Calculated properties

[DFT (r2SCAN)] Σ43 (335)[1-10] symmetric tilt grain boundary in bcc Ta (remark: a lower structure may exist; may depend on the cell's size): d_min(Ta-Ta) = 2.60 Å